DFT results

compound, symmetry, method, bulk modulus [GPa]
tetragonal In2AgLiTe4, I-4, GGA-PBEsol, 33